Calculated properties

compound	symmetry	system	method	remark	result	measured
Zr2CN	Pnnm	-	r2SCAN	-	average volume per atom 12.6 Å^3/atom	-
Cu2HgPbS4	I-42m	+2% biaxial strain in the (001) plane	HSEsol	without LO-TO splitting	highest-frequency Γ mode without LO–TO splitting 324 cm⁻¹	-
Al$_{2}$CuZr	P4/mmm	-	HISS	-	electronic density of states near the Fermi level (within about 0.2 eV) 0.276 states/eV per atom; Fermi-surface average of v$_{F}$ 7.437 10⁵ m/s	-
Cu$_{2}$Y$_{2}$Te	P$\bar{6}$m2	-	r2SCAN	-	ρλ along the c-axis 64.78 10⁻¹⁶ Ω m²	-
Al$_{2}$Pt$_{2}$Rh	P$\bar{3}$m1	-	r2SCAN	-	mass per unit volume 12.09 g/cm³; average nearest-neighbor distance 2.513 angstrom; a-axis lattice constant 4.106 angstrom; c lattice constant 5.149 angstrom; mean distance d$_{avg}$ of the 8 nearest atoms from the Al site 2.535 angstrom	-
Hg$_{2}$Cd$_{3}$S$_{4}$Te	Imm2	+3% (100) biaxial strain	N12	-	theoretical bandgap 0.00 eV	-
Zn$_{4}$Cu$_{3}$Au	P4/mmm	+4.5% [100]/[001] shear strain	PBEsol	without LO-TO splitting	highest-frequency Γ mode without LO–TO splitting 225 cm⁻¹	-
NiAs-type IrSb	-	uniaxial strain ∥ [1$\bar{1}$00]: +1.2%	r2SCAN	-	lowest Γ-point phonon frequency excluding acoustic modes (imaginary reported as negative) 41.09 cm⁻¹	-
Sc$_{3}$GeSe$_{2}$	Immm	uniaxial strain ∥ [100]: -3%	MACE-MPA-0 (machine-learned potential)	-	strain energy per atom 6.085 meV per atom; tension-positive uniaxial stress -3.150 GPa	-
SiSeS	P2/m	-	HSE06+D3(BJ)	-	theoretical bandgap 1.26 eV	-
Al$_{2}$In$_{2}$Sc$_{3}$N$_{7}$	R$\bar{3}$m	-2% (0001) biaxial strain	PBEsol	without LO-TO splitting	highest-frequency Γ mode without LO–TO splitting 718 cm⁻¹	-
GaTi$_{2}$N	R$\bar{3}$m	+0.75% [1$\bar{1}$00]/[0001] shear strain	PBEsol	-	lowest Γ-point phonon frequency excluding acoustic modes (imaginary reported as negative) 130.8 cm⁻¹	-
Ga$_{2}$InPAs$_{2}$	P3m1	-	PBEsol	-	formation energy -0.26 eV atom⁻¹	-
InScSe$_{2}$O$_{6}$F$_{2}$	Pm	-	r2SCAN	-	mass per unit volume 4.253 g/cm³; average nearest-neighbor distance 1.822 angstrom; a-axis lattice constant 4.162 angstrom; b-axis lattice constant 6.689 angstrom; c lattice constant 6.349 angstrom; conventional unit cell angle β 93.72 degrees	-
perovskite LuLaO$_{3}$	-	+1% (001) biaxial strain	PBEsol+D3(BJ)	-	theoretical minimum direct band gap 4.148 eV	unstrained LuLaO3 (perovskite, Pnma): optical gap 5.6 eV
Al$_{2}$GaP$_{2}$Sb	I$\bar{4}$m2	+3% (001) biaxial strain	HSE06	-	theoretical minimum direct band gap 1.652 eV	-